Computed values

Crystal, Case, Functional, Remark, Result
non-crystalline InGaZnO4 carrying 6.9 OH per nm² of surface, "Si atom (in C6H15O3Si; bonded to 3 O, and to O of the surface) of the adsorbed product of the step O-H* + Si(OEt)4 → O-Si(OEt)3* + EtOH, coverage 0.86 per nm²", r2SCAN ΔSCF on r2SCAN+rVV10 geometries, "its lab check passed, but had no case like this; one small patch, and a learned potential made the glass; the surface is metastable, as it has a lower form; the product may have lower forms", "core-level Si 2p3/2 binding energy (from the vacuum level of the adsorbate-free surface, calibrated to one measured line) 106.84 eV"
HF2⁻-mediated Si–N bond scission in the SiCN model cluster Si(CH3)(NH2)2-NHSiH3 in water, "3 further explicit waters, etchant at 1 mol/L, associative path", ωB97M-V/C-PCM//B3LYP-D4, "this method missed its lab check; probably overstates the barrier, as another protonated group would leave first; ωB97M-V's Si-N barriers are far below those from measured etch rates", "Gibbs energy barrier at 25 °C (largest rise from the reactants or any minimum reached first) 72.2 kJ/mol; log10 of the Eyring rate per bond in s⁻¹ (25 °C, 1 mol/L of etchant) 0.1"